compound & case & method & remark & result \\
\hline
free-standing HfO2 slab (parent phase: polar orthorhombic Pca21, orientation: (111), cation layers: 5) & polar axis along c, 2 H2O adsorbed on each surface and 1 H⁺ transferred from the positive to the negative surface per 45 Å² cell & r²SCAN+rVV10 & not checked against measurements & mean bond length in cation layer 1 (counted from the polarization's positive face) 2.151 Å; mean bond length in cation layer 2 (counted from the polarization's positive face) 2.133 Å; mean bond length in cation layer 3 (counted from the polarization's positive face) 2.131 Å; mean bond length in cation layer 4 (counted from the polarization's positive face) 2.131 Å; mean bond length in cation layer 5 (counted from the polarization's positive face) 2.127 Å \\
unsupported 5-cation-layer ZrO2 (101) slab cleaved from the tetragonal P42/nmc phase & 1 adsorbed HF per face per 45 Å² surface unit cell, indices based on a 3.6 × 3.6 × 5.2 Å unit cell & r²SCAN+rVV10 & not checked against measurements & mean bond length in cation layer 1 (counted from the surface, mean of both faces) 2.127 Å; mean bond length in cation layer 2 (counted from the surface, mean of both faces) 2.159 Å; mean bond length in cation layer 3 (counted from the surface, mean of both faces) 2.159 Å \\
a free-standing (100) film of 6 cation layers cut from polar orthorhombic (Pca21) Hf0.5Zr0.5O2 & polar axis c, Hf and Zr in alternate planes, with 1 NH3 taken up on each face per 26 Å² cell & r²SCAN+rVV10 & not checked against measurements & mean bond length in cation layer 1 (counted from the polarization's positive face) 2.127 Å; mean bond length in cation layer 2 (counted from the polarization's positive face) 2.133 Å; mean bond length in cation layer 3 (counted from the polarization's positive face) 2.137 Å; mean bond length in cation layer 4 (counted from the polarization's positive face) 2.137 Å; mean bond length in cation layer 5 (counted from the polarization's positive face) 2.132 Å; mean bond length in cation layer 6 (counted from the polarization's positive face) 2.124 Å \\